| formula | case | method | remark | result |
|---|---|---|---|---|
| wurtzite GaN with 8.33% Mg and 8.33% Ti on the cation sublattice | uniform switching path through layered-hexagonal, (0001) film, ε_biax = 0%, one quasirandom Ga₄₀Mg₄Ti₄N₄₈ cell | r2SCAN | not checked against measurements | switching barrier Eb 454.4 meV per formula unit; energy difference between the reversed and initial states at fixed dopant positions 3.2 meV per formula unit; switched charge density along c divided by two (Ps) 130.4 μC/cm² |
| wurtzite GaN with 8.33% Zn and 8.33% Si on the cation sublattice | (0001) layer, 0% biaxial strain, one quasi-random Ga₄₀Zn₄Si₄N₄₈ structure, lowest polarization-inversion path found with no constraint on the path, 48 formula units | HSE06 on r2SCAN+rVV10 geometries | not checked against measurements | switching barrier Eb 100.0 meV per formula unit |
| polar orthorhombic (Pca21) Hf0.5Zr0.5O2 with Al on 6.25% of the cation sites and Ta on 6.25% of the cation sites | (001) film at -2% biaxial strain, one quasi-random Hf14Zr14Al2Ta2O64 cell, uniform polarization reversal with the polar and spacer layers swapping roles | LDA | not checked against measurements | switching barrier Eb 60.5 meV per formula unit; energy difference between the reversed and initial states at fixed dopant positions 9.0 meV per formula unit; switched charge density along c divided by two (Ps) 59.0 μC/cm² |
| polar orthorhombic (Pca21) ZrO2 with V on 3.12% of the cation sites and N on 1.56% of the anion sites | stress-free, one quasi-random Zr31VO63N cell, uniform polarization reversal through the tetragonal structure | r2SCAN+rVV10 | not checked against measurements | switching barrier Eb 39.2 meV per formula unit; energy difference between the reversed and initial states at fixed dopant positions 3.5 meV per formula unit; switched charge density along c divided by two (Ps) 50.9 μC/cm² |
| Ba/W co-substituted Pca2₁ ZrO₂ (Ba on 6.25% of cation sites, W on 6.25% of cation sites) | zero pressure, single Zr₂₈Ba₂W₂O₆₄ SQS realization, uniform (no nucleation or domain walls) switching via Pbcm with through-plane O displacement past the cations | r2SCAN+rVV10 | not checked against measurements | switching barrier Eb 101.7 meV per formula unit; energy difference between the reversed and initial states at fixed dopant positions -2.3 meV per formula unit; switched charge density along c divided by two (Ps) 76.6 μC/cm² |
| lanthanum-doped HfO₂ in the polar Pca2_1 phase, La on 6.25% of cation sites with compensating V_O on 1.56% of O sites | (001) film, +2% biaxial strain, Hf₃₀La₂O₆₃ SQS cell, homogeneous polarization switching via the tetragonal phase | r2SCAN+rVV10 | not checked against measurements; the tetragonal structure is no minimum here, so the path may pass by others | switching barrier Eb 64.0 meV per formula unit; energy difference between the reversed and initial states at fixed dopant positions 41.5 meV per formula unit; switched charge density along c divided by two (Ps) 40.3 μC/cm² |
| polar Pca2₁ phase of HfO₂ with 12.5 cat.% Ti | (111) film, +2% biaxial strain, Hf₂₈Ti₄O₆₄ SQS cell, homogeneous polarization switching via the tetragonal phase | PBEsol | not checked against measurements; the tetragonal structure is distorted | switching barrier Eb 50.4 meV per formula unit; energy difference between the reversed and initial states at fixed dopant positions 8.2 meV per formula unit; switched charge density along c divided by two (Ps) 45.2 μC/cm² |
| polar orthorhombic (Pca21) Hf0.5Zr0.5O2 with Sr on 3.12% of the cation sites and compensating vacancies on 1.56% of the O sites | (001) film at 0% biaxial strain, one quasi-random Zr16Hf15SrO63 cell, uniform polarization reversal through the tetragonal structure | HSE06 on r2SCAN+rVV10 geometries | not checked against measurements | switching barrier Eb 54.4 meV per formula unit |
| wurtzite GaN with Zn on 12.5% of the cation sites and Sn on 12.5% of the cation sites | stress-free, one quasi-random Ga36Zn6Sn6N48 cell, lowest unconstrained path found for polarization reversal in 48 formula units | HSE06 on r2SCAN+rVV10 geometries | not checked against measurements | switching barrier Eb 98.6 meV per formula unit |
| scandium-doped HfO₂ in the polar Pca2_1 phase, Sc on 6.25% of cation sites with compensating V_O on 1.56% of O sites | (111) film, 0% biaxial strain, Hf₃₀Sc₂O₆₃ SQS cell, homogeneous polarization switching with polar and spacer layers interchanged | LDA | not checked against measurements | switching barrier Eb 63.7 meV per formula unit; energy difference between the reversed and initial states at fixed dopant positions 13.9 meV per formula unit; switched charge density along c divided by two (Ps) 53.0 μC/cm² |
| polar orthorhombic (Pca21) ZrO2 with Zn on 3.12% of the cation sites and W on 3.12% of the cation sites | stress-free, one quasi-random Zr30ZnWO64 cell, uniform polarization reversal through the tetragonal structure | r2SCAN+rVV10 | not checked against measurements | switching barrier Eb 34.6 meV per formula unit; energy difference between the reversed and initial states at fixed dopant positions -1.2 meV per formula unit; switched charge density along c divided by two (Ps) 52.8 μC/cm² |
| polar orthorhombic (Pca21) Hf0.5Zr0.5O2 with La on 12.5% of the cation sites and compensating vacancies on 3.12% of the O sites | (111) film at +2% biaxial strain, one quasi-random Hf14Zr14La4O62 cell, lowest unconstrained path found for polarization reversal in 32 formula units | HSE06 on r2SCAN+rVV10 geometries | not checked against measurements; the polar phase is strongly distorted; the saddle is unconfirmed | switching barrier Eb 69.2 meV per formula unit |
| wurtzite AlN with 16.7% Mg and 16.7% Ge on the cation sublattice | fully relaxed, one Al₃₂Mg₈Ge₈N₄₈ SQS, lowest unconstrained polarization switching pathway found for 48 f.u. | LDA | not checked against measurements | switching barrier Eb 82.4 meV per formula unit |
| wurtzite GaN with Zn on 37.5% of the cation sites and Mo on 12.5% of the cation sites | stress-free, one quasi-random Ga24Zn18Mo6N48 cell, uniform polarization reversal through the layered hexagonal structure | HSE06 on r2SCAN+rVV10 geometries | not checked against measurements; a structure wasn't relaxed in its final electronic state; a structure has almost no gap, so the k-mesh may be too coarse; the saddle didn't fully converge; an electronic state is unsure | switching barrier Eb 219.5 meV per formula unit |
| Al/W co-substituted Pca2₁ ZrO₂ (Al on 6.25% of cation sites, W on 3.12% of cation sites) | fully relaxed, one Zr₂₉Al₂WO₆₄ SQS, lowest unconstrained polarization switching pathway found for 32 f.u. | HSE06 on r2SCAN+rVV10 geometries | not checked against measurements | switching barrier Eb 6.2 meV per formula unit |
| wurtzite AlN with 16.7% Zn and 16.7% Zr on the cation sublattice | uniform switching path through layered-hexagonal, (0001) film, ε_biax = -1%, one quasirandom Al₃₂Zn₈Zr₈N₄₈ cell | r2SCAN+rVV10 | not checked against measurements | switching barrier Eb 377.0 meV per formula unit; energy difference between the reversed and initial states at fixed dopant positions -8.1 meV per formula unit; switched charge density along c divided by two (Ps) 124.6 μC/cm² |
| polar Pca2₁ phase of Hf₀.₅Zr₀.₅O₂ with 6.25 cat.% Sn | (111) film, 0% biaxial strain, Hf₁₅Zr₁₅Sn₂O₆₄ SQS cell, homogeneous polarization switching via the tetragonal phase | PBEsol | not checked against measurements | switching barrier Eb 54.4 meV per formula unit; energy difference between the reversed and initial states at fixed dopant positions 1.0 meV per formula unit; switched charge density along c divided by two (Ps) 52.8 μC/cm² |
| wurtzite AlN with Ca on 16.7% of the cation sites and Zr on 16.7% of the cation sites | (0001) film at +3% biaxial strain, one quasi-random Al32Ca8Zr8N48 cell, lowest unconstrained path found for polarization reversal in 48 formula units | PBEsol | not checked against measurements | switching barrier Eb 30.4 meV per formula unit |
| Sr/Nb co-substituted Pca2₁ HfO₂ (Sr on 3.12% of cation sites, Nb on 6.25% of cation sites) | zero pressure, single Hf₂₉Nb₂SrO₆₄ SQS realization, uniform (no nucleation or domain walls) switching via Pbcm with through-plane O displacement past the cations | r2SCAN | not checked against measurements | switching barrier Eb 165.7 meV per formula unit; energy difference between the reversed and initial states at fixed dopant positions -1.4 meV per formula unit; switched charge density along c divided by two (Ps) 69.1 μC/cm² |
| wurtzite AlN with 8.33% Ca and 8.33% Ti on the cation sublattice | (0001) layer, +2% biaxial strain, one quasi-random Al₄₀Ca₄Ti₄N₄₈ structure, lowest polarization-inversion path found with no constraint on the path, 48 formula units | HSE06 on r2SCAN+rVV10 geometries | not checked against measurements | switching barrier Eb 62.7 meV per formula unit |
| polar orthorhombic (Pca21) Hf0.5Zr0.5O2 with Gd on 12.5% of the cation sites and compensating vacancies on 3.12% of the O sites | (001) film at +2% biaxial strain, one quasi-random Hf14Zr14Gd4O62 cell, uniform polarization reversal with oxygen crossing the cation planes, through Pbcm | LDA | not checked against measurements | switching barrier Eb 161.4 meV per formula unit; energy difference between the reversed and initial states at fixed dopant positions 24.0 meV per formula unit; switched charge density along c divided by two (Ps) 69.1 μC/cm² |
| Ba/Mo co-substituted Pca2₁ ZrO₂ (Ba on 3.12% of cation sites, Mo on 3.12% of cation sites) | zero pressure, single Zr₃₀BaMoO₆₄ SQS realization, uniform (no nucleation or domain walls) switching via Pbcm with through-plane O displacement past the cations | HSE06 on r2SCAN+rVV10 geometries | not checked against measurements | switching barrier Eb 146.6 meV per formula unit |